Sr₄AsS₂Cl in I4/mmm by r2SCAN+rVV10 => in-plane electron effective mass m*ab 0.38 m0, effective mass of electrons along the crystallographic c axis 0.47 m0
SnPbNa₂F₆ in R3 by r2SCAN meta-GGA => in-plane electron effective mass m*ab 0.71 m0, effective mass of electrons along the crystallographic c axis 0.68 m0
CsTaCl2F4 in P42/mcm by r2SCAN meta-GGA => in-plane electron effective mass m*ab 14 m0, effective mass of electrons along the crystallographic c axis 24 m0
C₁₁H₈Cl₂N₂O₂ in P1̄ by r2SCAN+rVV10 => me* at 3° from a 1.1 m0, effective mass of electrons (3° from the normal to the a–c plane) 9.2 m0
Ba4FeTi2O10 in Cmce by r2SCAN+U => effective mass of electrons along the crystallographic c axis 1.8 m0, electron mass parallel to the a-axis 5.3 m0, electron effective mass along b 10 m0
Rb₃AsO₃S in P2₁/m by r2SCAN meta-GGA => effective mass of electrons at an angle of 9° to [101̄] 0.37 m0, electron effective mass along b 0.49 m0, effective mass of electrons at an angle of 9° to [101] 0.51 m0
Mg2NiTa2O8 in C2/c by r2SCAN+U => effective mass of electrons along the crystallographic c axis 2.5 m0, electron effective mass along b 4.6 m0, electron mass parallel to the a-axis 29 m0
AgKS₂ in C2/c by r2SCAN+rVV10 => effective electron mass at 2° to the ab-plane normal 0.35 m0, me* at 2° from a 0.82 m0, electron effective mass along b 1.6 m0
C₁₈H₁₃NO₄ in P1̄ by r2SCAN+rVV10 => effective mass of electrons at an angle of 17° to [11̄0] 4.5 m0, effective mass of electrons at an angle of 18° to [111] 9.6 m0, effective mass of electrons at an angle of 9° to [101̄] 22 m0
Ag₂CsBr₂Cl in Cmcm by r2SCAN+rVV10 => electron effective mass along b 0.37 m0, electron mass parallel to the a-axis 0.39 m0, effective mass of electrons along the crystallographic c axis 0.42 m0
V₂NaO₄ in C2/c by r2SCAN+U => effective mass of electrons along the crystallographic c axis 2.4 m0, electron effective mass along b 3.3 m0
Li2Sn(BO3)2 in P-3 by r2SCAN+rVV10 => in-plane electron effective mass m*ab 0.63 m0, effective mass of electrons along the crystallographic c axis 0.79 m0
K2MoBr5Cl in C2 by r2SCAN+U+rVV10 => electron mass parallel to the a-axis 0.89 m0, electron effective mass along b 0.90 m0
monoclinic silicon pyrophosphate by r2SCAN meta-GGA => electron effective mass along b 0.49 m0, electron effective mass in a direction tilted 7 degrees from the c axis 0.54 m0, me* at 7° from the (100) plane normal 0.56 m0
KCrAs2O7 in P-1 by r2SCAN+U => electron effective mass me* (3° off the b-axis) 1.2 m0, electron effective mass in a direction tilted 9 degrees from the c axis 3.5 m0, me* at 2° from the (100) plane normal 17 m0
CaRbICl₂ in P4/mmm by r2SCAN+rVV10 => in-plane electron effective mass m*ab 0.38 m0, effective mass of electrons along the crystallographic c axis 0.43 m0
USr₂RbS₅ in Immm by r2SCAN+rVV10 => electron mass parallel to the a-axis 2.8 m0, effective mass of electrons along the crystallographic c axis 5.5 m0, electron effective mass along b 8.6 m0
AlGaSeS in P3m1 by r2SCAN+rVV10 => in-plane electron effective mass m*ab 0.56 m0, effective mass of electrons along the crystallographic c axis 0.57 m0
LuCrO4 in I4122 by r2SCAN+U => in-plane electron effective mass m*ab 5.2 m0, effective mass of electrons along the crystallographic c axis 2.6 m0
C8H17BrN2 in P21 by r2SCAN+rVV10 => electron effective mass along b 1.1 m0, me* at 4° from a 1.9 m0, effective electron mass at 4° to the ab-plane normal 12 m0
Ba₆P₂N in P2₁/c by r2SCAN+rVV10 => electron effective mass along b 0.99 m0, effective electron mass at 10° to the ab-plane normal 1.1 m0, me* at 10° from a 2.4 m0
UThBa₂S₆ in P2₁/c by r2SCAN+rVV10 => effective electron mass at 4° to the ab-plane normal 1.9 m0, me* at 4° from a 5.6 m0, electron effective mass along b 5.6 m0
CaY2Po4 in P2/m by r2SCAN+rVV10 => electron effective mass along b 0.24 m0, effective mass of electrons in the [101] direction 0.29 m0, effective mass of electrons in the [101̄] direction 2.4 m0
PdHg₂Rb₂Cl₈ in C2/m by r2SCAN+rVV10 => electron effective mass along b 0.91 m0, me* at 3° from the (100) plane normal 14 m0
C₇H₇BrN₂O in P2₁ by r2SCAN+rVV10 => electron effective mass along b 1.7 m0, electron mass parallel to the a-axis 2.0 m0, effective electron mass along c* 47 m0
Au₂NaCs₃As₂ in Pm by r2SCAN+rVV10 => electron effective mass along b 0.30 m0, effective mass of electrons at an angle of 8° to [101̄] 0.60 m0, effective mass of electrons at an angle of 7° to [101] 0.88 m0
AgKRbAs in P2₁/m by r2SCAN+rVV10 => electron effective mass along b 0.21 m0, effective mass of electrons at an angle of 16° to [101̄] 0.65 m0, effective mass of electrons at an angle of 12° to [101] 1.1 m0
CsKCa2Sb2 in P4mm by r2SCAN+rVV10 => in-plane electron effective mass m*ab 0.86 m0, effective mass of electrons along the crystallographic c axis 0.51 m0
Y₂CaTe₄ in Imma by r2SCAN+rVV10 => electron effective mass along b 0.26 m0, electron mass parallel to the a-axis 0.28 m0, effective mass of electrons along the crystallographic c axis 1.9 m0
NaLi2AgS2 in Ibam by r2SCAN meta-GGA => electron mass parallel to the a-axis 0.47 m0, effective mass of electrons along the crystallographic c axis 0.59 m0, electron effective mass along b 0.87 m0
RhSbTe in Pca2₁ by r2SCAN meta-GGA => electron mass parallel to the a-axis 0.73 m0, effective mass of electrons along the crystallographic c axis 1.1 m0, electron effective mass along b 1.4 m0
TiRb₃Cl₆ in C2/c by r2SCAN+U+rVV10 => electron effective mass in a direction tilted 3 degrees from the c axis 10 m0, electron effective mass along b 23 m0